DFT results

Q: What does r2SCAN give for neutral v_C in VCrGeC [P-3m1, No. 164] (C-rich)?
A: The formation energy E_f is 1.7 eV.

Q: What does r2SCAN give for a (112)-oriented surface of Mo2CuAl5 [P4/mmm, No. 123]?
A: The *H2O adsorption energy ΔE from r2SCAN is -0.77 eV, the *NH3 adsorption energy ΔE from r2SCAN is -1.18 eV and the adsorption energy of H2O relative to that of NH3 at the r²SCAN level is 0.416 eV.

Task: estimate the r2SCAN result for Ag6TcF12 [R-3].
Answer: largest atomic magnetic moment 1.67 μB, magnetic polarization J 0.04 T, absolute spin polarisation at the Fermi level 100 % and FM stabilisation energy against the most favourable competing order 53 meV per magnetic atom

Task: estimate the r2SCAN result for a (10-14)-oriented surface of NaGdSe2 [R-3m, No. 166].
Answer: surface energy per unit area 0.4 J m⁻²

Task: estimate the HSE06 result for CuGaTeS [Cc].
Answer: calculated smallest valence-to-conduction band separation at the same k-point 1.65 eV, calculated band-gap energy (incl. SOC) 1.57 eV, crystallographic density D_x 5.30 g cm⁻³ and ΔE vs. competing phases 39 meV atom⁻¹

Q: What does r2SCAN with the RPA's correction give for a neutral N vacancy in Hf3ZrN [Cm]?
A: The RPA-corrected E_vac (most electronegative element) is 3.62 eV.

Q: What does r2SCAN give for the (010) surface of La5B2N6 [C2/m]?
A: The surface energy per unit area is 1.2 J m⁻².

Q: What does r2SCAN give for Ca2GdO3 [P-3m1, No. 164]?
A: The net spin moment is 0.0 μ_B/atom.

Q: What does r2SCAN give for a (101)-oriented surface of Y2AuS [Cmcm, No. 63]?
A: The electron work function is 3.1 eV.

Task: estimate the r2SCAN+rVV10 result for Ag16HfSn7Te16Se8 [Pm, No. 6].
Answer: volume per atom 31 Å^3/atom

Task: estimate the DD-r2SCANH with spin-orbit coupling result for ZnAlAsSe [Pmn21, No. 31].
Answer: E_g^dir − E_g (DD-r2SCANH) 0.00 eV

Q: What does PBEsol give for ZrIrZn [Cmcm, No. 63] (compare: mixture)?
A: The GGA-PBEsol atomic volume is 16.68 Å^3/atom and the PBEsol formation energy is -0.716 eV per atom.

Q: What does r2SCAN give for He_i in Fe7Ni2 [P-3m1, No. 164]?
A: The binding energy of a single interstitial He atom is -4.65 eV, the volume change on inserting one He atom is 7.8 Å^3 and the change in total magnetic moment of the cell on adding one He atom is -0.21 μB.

Q: What does r2SCAN+rVV10 give for V5Mo4Al [C2/m, No. 12] (remark: 52% if the elements aren't told apart)?
A: The surface area fraction of the dominant form on the equilibrium crystal shape is 16 %.

Q: What does r2SCAN+rVV10 give for ZrMoO4 [P2/c, No. 13]?
A: The largest atomic magnetic moment is 1.06 μB, the magnetic polarization J is 0.33 T and the FM stabilisation energy against the most favourable competing order is 2 meV per magnetic atom.

Task: estimate the r2SCANh result for Be16Ge15CAs32 [P-4, No. 81].
Answer: volume per atom 19 Å^3/atom